Task: estimate the HSE06 result for monoclinic AgPtPS$_{2}$ in P2$_{1}$/c.
Answer: computed direct band gap 2.13 eV, computed fundamental gap including spin–orbit effects 1.82 eV, volumetric mass density 6.31 g/cm³ and energy relative to competing phases 89 meV/atom

Q: What does G0W0@r2SCAN (with r2SCAN's spin-orbit coupling added) give for rhombohedral HgCd$_{4}$O$_{5}$ in R$\bar{3}$m?
A: The minimum vertical band gap from one-shot GW with spin-orbit coupling is 1.08 eV and the lowest direct bandgap relative to the fundamental bandgap (one-shot GW with spin-orbit interaction) is 0.03 eV.

Task: estimate the PBE0 result for Ca7Mg4PtO12 in P3m1.
Answer: maximum local moment m$_{max}$ 1.25 μ_B, spontaneous magnetization 0.00 T and energy gain of the FM state over the most stable alternative spin configuration -2 meV per magnetic atom

Task: estimate the r²SCAN result for a dilute Ca solute in HfTi2C3 in Immm.
Answer: solution energy of Ca 3.00 eV, Ca dissolution enthalpy under solute-saturated conditions 3.46 eV and relaxation volume of the Ca solute 4.3 Å3